Computed values

GGA-PBEsol run on β-Nb2C (P-31m) finished: phonon contribution to the basal-plane electrical resistivity at 300 K = 37.77 μΩ·cm, c-axis electron-phonon resistivity at 300 K = 29.04 μΩ·cm, electron-phonon coupling strength λ = 0.291, electronic mean free path at T = 300 K = 6.396 nm [experiment: Nb2C (hcp, P63/mmc): resistivity = 65 μΩ cm (298 K)]
r²SCAN run on MgY4Zn2Al (R-3m) finished: phonon contribution to the basal-plane electrical resistivity at 300 K = 46.51 μΩ·cm, c-axis electron-phonon resistivity at 300 K = 51.91 μΩ·cm, electron-phonon coupling strength λ = 0.433, electronic mean free path at T = 300 K = 3.473 nm
GGA-PBEsol run on Ni5TiSb (#123), on the lattice of TiPd5Sb finished: phonon contribution to the basal-plane electrical resistivity at 300 K = 77.26 μΩ·cm, c-axis electron-phonon resistivity at 300 K = 108.4 μΩ·cm, electron-phonon coupling strength λ = 0.338, electronic mean free path at T = 300 K = 3.576 nm
GGA-PBEsol run on ScCaS2 (#194), on the lattice of CaYS2 finished: phonon contribution to the basal-plane electrical resistivity at 300 K = 41.10 μΩ·cm, c-axis electron-phonon resistivity at 300 K = 40.18 μΩ·cm, electron-phonon coupling strength λ = 0.388, electronic mean free path at T = 300 K = 4.657 nm
GGA-PBEsol run on Hf2CSn (#160) finished: phonon contribution to the basal-plane electrical resistivity at 300 K = 10.92 μΩ·cm, c-axis electron-phonon resistivity at 300 K = 31.99 μΩ·cm, electron-phonon coupling strength λ = 0.352, electronic mean free path at T = 300 K = 11.21 nm
r²SCAN run on CuInSn (P42/mmc) finished: phonon contribution to the basal-plane electrical resistivity at 300 K = 7.816 μΩ·cm, c-axis electron-phonon resistivity at 300 K = 8.730 μΩ·cm, electron-phonon coupling strength λ = 0.405, electronic mean free path at T = 300 K = 13.42 nm
r²SCAN run on Zr2Pd2Ag2InAl (P-4m2) finished: phonon contribution to the basal-plane electrical resistivity at 300 K = 37.22 μΩ·cm, c-axis electron-phonon resistivity at 300 K = 44.58 μΩ·cm, electron-phonon coupling strength λ = 0.435, electronic mean free path at T = 300 K = 5.191 nm
GGA-PBEsol run on ScYInGa (P4mm), on the lattice of LaYInGa finished: phonon contribution to the basal-plane electrical resistivity at 300 K = 52.73 μΩ·cm, c-axis electron-phonon resistivity at 300 K = 61.30 μΩ·cm, electron-phonon coupling strength λ = 0.608, electronic mean free path at T = 300 K = 3.488 nm
r²SCAN run on Ag2RhMg3 (#123) finished: phonon contribution to the basal-plane electrical resistivity at 300 K = 5.743 μΩ·cm, c-axis electron-phonon resistivity at 300 K = 5.079 μΩ·cm, electron-phonon coupling strength λ = 0.187, electronic mean free path at T = 300 K = 23.83 nm
GGA-PBEsol run on AlTa4 (#87) finished: phonon contribution to the basal-plane electrical resistivity at 300 K = 79.52 μΩ·cm, c-axis electron-phonon resistivity at 300 K = 46.35 μΩ·cm, electron-phonon coupling strength λ = 0.777, electronic mean free path at T = 300 K = 2.212 nm
r²SCAN run on Al3ZnY3Si2 (#189) finished: phonon contribution to the basal-plane electrical resistivity at 300 K = 42.54 μΩ·cm, c-axis electron-phonon resistivity at 300 K = 55.13 μΩ·cm, electron-phonon coupling strength λ = 0.377, electronic mean free path at T = 300 K = 5.873 nm
GGA-PBEsol run on CoIrYSi2 (#119), on the lattice of CaIrCoSi2 finished: phonon contribution to the basal-plane electrical resistivity at 300 K = 26.63 μΩ·cm, c-axis electron-phonon resistivity at 300 K = 12.01 μΩ·cm, electron-phonon coupling strength λ = 0.318, electronic mean free path at T = 300 K = 9.348 nm
GGA-PBEsol run on YGa2Ge2 (P-3m1), on the lattice of YAl2Ge2 finished: phonon contribution to the basal-plane electrical resistivity at 300 K = 26.29 μΩ·cm, c-axis electron-phonon resistivity at 300 K = 56.81 μΩ·cm, electron-phonon coupling strength λ = 0.585, electronic mean free path at T = 300 K = 5.996 nm
GGA-PBEsol run on Nb3Ta2Mo2 (R-3m), on the lattice of Nb3W2Mo2 finished: phonon contribution to the basal-plane electrical resistivity at 300 K = 10.88 μΩ·cm, c-axis electron-phonon resistivity at 300 K = 11.96 μΩ·cm, electron-phonon coupling strength λ = 0.557, electronic mean free path at T = 300 K = 6.556 nm
GGA-PBEsol run on RuPtW (#129), on the lattice of WPtCu finished: phonon contribution to the basal-plane electrical resistivity at 300 K = 13.62 μΩ·cm, c-axis electron-phonon resistivity at 300 K = 63.72 μΩ·cm, electron-phonon coupling strength λ = 0.457, electronic mean free path at T = 300 K = 5.275 nm
r²SCAN run on Co6MgP4 (#187) finished: phonon contribution to the basal-plane electrical resistivity at 300 K = 68.98 μΩ·cm, c-axis electron-phonon resistivity at 300 K = 54.85 μΩ·cm, electron-phonon coupling strength λ = 0.360, electronic mean free path at T = 300 K = 3.226 nm